{"formula": "O_i in a-In2O3", "case": "mean over 6 sites with 3 In around the defect's anion", "xc": "hybrid DFT (HSE06)", "remark": "a learned potential made the glass; not checked against measurements; it may sooner change its charge at most sites; a lower hop is often missed", "lowest single-hop barrier (charge -2, the spare oxide ion moves on) [eV]": 0.69}
{"formula": "C-type Y2O3", "case": "Fe-for-Y substitution (FeY), 6-fold O-coordinated Y site, mean distance 2.28 Å, total magnetic moment 5 μB for q = 0 and 4 μB for q = -1", "xc": "hybrid DFT (HSE06)", "remark": "such values missed their lab check", "reorganization energy in charge state 0, from the optimized geometry of charge state -1 [eV]": 1.23, "Huang–Rhys factor on the q = 0 potential energy surface, starting from the q = -1 structure": 23, "effective vibrational energy ħΩ of the charge 0 state along the 0/-1 configuration coordinate [meV]": 51, "reorganization energy in charge state -1, from the optimized geometry of charge state 0 [eV]": 1.22, "Huang–Rhys factor on the q = -1 potential energy surface, starting from the q = 0 structure": 24, "effective vibrational energy ħΩ of the charge -1 state along the 0/-1 configuration coordinate [meV]": 46}
{"formula": "wurtzite AlN", "case": "Zr–Mg complex (ZrAl–MgAl), charge -1, spin 1/2, about Cs symmetry, nucleus: Al with 4 N at 1.86 to 1.91 Å, 3.3 Å from the atom with the most spin, mean of 2 alike", "xc": "PBEsol on HSE06 geometries", "remark": "the isotropic part lacks core polarization", "a_iso(²⁷Al) [MHz]": 10.8, "²⁷Al anisotropic hyperfine constant b (A∥ = a + 2b) [MHz]": 1.32}
{"formula": "ligand-exchange pathway from SnCl4 + SiH(CH3)3 to SnHCl3 + SiCl(CH3)3 in the gas phase", "xc": "ωB97M-V//ωB97X-D3(BJ)", "remark": "not checked against measurements", "ΔH‡(298 K) relative to separated reactants on the singlet surface [kJ mol⁻¹]": 108.2}
{"formula": "cubic diamond (C)", "case": "Sn–Be complex (SnC–BeC), charge +1, spin 1/2, about Cs symmetry, nucleus: C with 4 C at 1.53 to 1.55 Å, 2.36 Å from the atom with the most spin, mean of 2 alike", "xc": "hybrid DFT (HSE06)", "A_iso(¹³C) [MHz]": 8.99, "dipolar ¹³C hyperfine coupling constant T (A∥ = a_iso + 2T) [MHz]": 2.73, "site spin magnetisation (Voronoi-cell integration) [electrons]": 0.019, "s-orbital spin population in the atom's PAW sphere [electrons]": 0.002, "local p-channel spin population (PAW-sphere projection) [electrons]": 0.013}
{"formula": "AlN (P63mc) with Se on 1.39% of the N sites (6.7×10²⁰ cm⁻³)", "case": "periodic array of neutral dopants, at the undoped r2SCAN lattice, site symmetry m, no spin-orbit coupling", "xc": "TASK on r²SCAN geometries", "remark": "not checked against measurements", "fraction of the conduction band edge state on selenium [%]": 0.4, "CBM spin splitting (minority − majority) [eV]": -0.134}
{"formula": "clean h-La2O3(0001) surface", "case": "ordered monolayer of the phosphonic acid C10H6F17O3P (R-PO(OH)2 → RPO3H* + H*, R = 1H,1H,2H,2H-perfluorodecyl, H* on a surface anion), 2.49 molecules per square nanometre, with 1 in the computational cell", "xc": "r²SCAN+rVV10 on rev-vdW-DF2 geometries", "remark": "this kind of calculation missed its lab check; such changes were mostly too negative; protons moved, so the layer isn't quite the equation's product; includes a rearrangement of the surface", "work function shift ΔΦ on coating (vacuum-level step, excluding band bending) [eV]": -0.22}
{"formula": "molybdenum carbide (MoC)", "sg": "P-6m2, hexagonal", "case": "vacancy-mediated migration of Ga, Mo-site substitutional–vacancy pair, vacancy also on the Mo site", "xc": "RPBE on r²SCAN geometries", "remark": "not checked against measurements; activation energies built on it missed their lab check", "migration energy in the (001) plane [eV]": 2.90, "E_m (3D), upper bound [eV]": 3.60, "highest saddle-point energy for solute jumps, relative to the most stable solute–vacancy pair [eV]": 1.08}
{"formula": "beta-Ga2O3", "case": "vacancy–N complex (VGa–NO), with the Ga site 4-coordinated by O (⟨d⟩ = 1.84 Å) and the O site 3-coordinated by Ga (⟨d⟩ = 1.87 Å), net spin moment 0 μ_B at q = -2, 1 μ_B at q = -3", "xc": "hybrid DFT (HSE06)", "remark": "one charge is never the lowest (negative U); a lower electronic state was found; the pair isn't bound at some charges; such values missed their lab check", "reorganization energy in charge state -2, from the optimized geometry of charge state -3 [eV]": 2.18}
{"formula": "diamond cubic Si", "sg": "Fd-3m", "case": "interstitial Cl, charge 0, spin 1/2, about C2 symmetry", "xc": "PBEsol on HSE06 geometries", "remark": "the cell is far too small for this state; sensitive to the k-mesh", "total spin-up minus spin-down population of the Cl atoms [electrons]": 0.01, "total spin-up minus spin-down population of the Si atoms [electrons]": 0.99}
{"formula": "an extra Mg atom in borosilicate glass with four B to 15 Si", "case": "charge +2, mean over cells", "xc": "DFT (r2SCAN)", "remark": "the glass is a bond-switching model", "Bader charge of Mg at the highest-energy point of the migration path [e]": 1.77, "M_tot at the migration TS [μ_B]": 0.0, "nearest-neighbour distance of Mg at the migration saddle point [Å]": 1.96, "E_strain(TS) of the amorphous host, migration [eV]": 2.29}
{"formula": "SiH2Cl2 adsorbed on GaN(0001), with three F for every four top Ga atoms", "case": "coverage 0.95 per nm², intact", "xc": "ωB97M-V//r²SCAN+rVV10", "remark": "not checked against measurements; the slab has an unscreened polarization field; at best metastable, as a reacted form is lower in r2SCAN+rVV10; a bond of the surface opens", "adsorption energy, negative when adsorption is favourable [eV]": -1.25}